Calculated properties

1. Bi2 S4 Sr1 (space group No. 160): rev-vdW-DF2 volume per atom 26.1 A^3/atom
2. Ge14 Pb1 Si1 (space group No. 156), 2 GPa: GGA-PBEsol volume per atom 23.0 A^3/atom
3. CrWN2 (space group Pmm2): r2SCAN+rVV10 density of states N(E) averaged over approximately E_F ± 0.2 eV 0.636 states/eV per atom, avg. Fermi velocity v_F 3.285 10⁵ m/s
4. alpha-BaCu2Se2, -1.5% biaxial strain parallel to (001): r²SCAN maximum first-shell bond length around barium 3.641 angstrom, relative change in the (001) interplanar spacing 1.050 %
5. Hg3 Pb1 Se1 Te3 (space group No. 25): HSE mass per unit volume 7.197 g/cc, average nearest-neighbor distance 2.809 angstrom, lattice parameter a 4.699 angstrom, b-axis length 9.300 angstrom, lattice constant c 6.709 angstrom, mean Hg-site bond distance (CN = 4) 2.830 angstrom
6. F6 Ga1 K1 Ni1 (space group No. 149), 120° spiral magnetic order: HSE (remark: doubtful: the k-mesh, or the interpolation on it, may be too coarse) ΔE with respect to the FM-start solution -0.359 meV per Ni atom
7. Bi1 Cs1 S2 (space group No. 160): r²SCAN elastic modulus C33 77.14 GPa, elastic modulus C44 20.71 GPa, ν_H 0.275, polycrystalline longitudinal sound velocity 3.533 km s⁻¹, shear sound speed (polycrystalline) 1.969 km s⁻¹, elastic Debye temperature θ_D 208.2 K
8. Al1 In6 P1 Sb6 (space group No. 44), fixed Ga6AlPSb6 cell: r²SCAN computed band gap E_g 0.25 eV
9. Ag2 Be1 Hf1 S4 (space group No. 121): PET-MAD-S 1.6 (machine-learned potential) volume per atom 21.2 A^3/atom
10. Mn2Co3Zn (space group P-3m1): GGA-PBEsol density of states N(E) averaged over approximately E_F ± 0.4 eV 1.004 states/eV per atom, spin polarization ratio near the Fermi energy 55.27 %, largest atomic spin magnetic moment 2.519 μ_B
11. Pb2VMo2Se10 (space group P-3m1): rVV10 mass per unit volume 6.771 g/cc, average nearest-neighbor distance 2.695 angstrom, lattice parameter a 3.586 angstrom, lattice constant c 31.86 angstrom, mean Pb-site bond distance (CN = 6) 3.070 angstrom
12. O5 Ta2 (space group No. 12): LAK electron effective mass m* 0.77 m₀
13. In1 Sb2 Zn2 (space group No. 139), +2.4% biaxial strain parallel to (110): GGA-PBEsol density of states N(E) averaged over approximately E_F ± 0.2 eV 0.341 states/eV per atom, E_strained − E_unstrained 2.660 meV/atom, half-trace of the in-plane stress tensor (compression negative) 0.801 GPa
14. Ag2 Au1 Cu3 Zn8 (space group No. 6), 10 GPa: LDA computed band gap E_g 0.00 eV
15. ZnAg7 (space group Fm-3m): SevenNet-0 (machine-learned potential) bulk elastic modulus 87 GPa
16. Pt2 S3 Se3 Sn1 (space group No. 156), -2.4% biaxial strain parallel to (0001): evGW0@r2SCAN computed minimum vertical band gap 1.831 eV
17. Ga1 In1 P1 Sb1 (space group No. 160), uniaxial strain ∥ [11-20]: +3%, transverse dimensions constant: HSE computed band gap E_g 0.00 eV
18. Al1 Co1 Sn1 (space group No. 107): r²SCAN density of states N(E) averaged over approximately E_F ± 0.2 eV 0.455 states/eV per atom, avg. Fermi velocity v_F 4.932 10⁵ m/s
19. Cu1 O6 Sn3 Zn2 (space group No. 35): r2SCAN+D3(BJ) formation enthalpy -1.17 eV/atom
20. C2H4S2 (space group Pna21): HSE06+BSE binding energy of the lowest Q = 0 exciton 2.526 eV
21. Cu1 Mn2 Ni2 Pd1 (space group No. 139), I4/mmm configuration, 56% heteroatomic pairs: r²SCAN formation enthalpy -0.22 eV/atom
22. B2 C8 Hg1 N8 (space group No. 164): DD-r2SCANH computed band gap E_g 8.71 eV
23. Nb2 Ni1 Ru6 Ta3 (space group No. 99): SevenNet-l3i5 (machine-learned potential) (remark: without LO-TO splitting) highest phonon wavenumber at q = 0 (without LO–TO splitting) 233 cm^-1
24. Co1 Hf3 S1 Se1 Ti3 (space group No. 174): HISS+SOC volume per atom 16.1 A^3/atom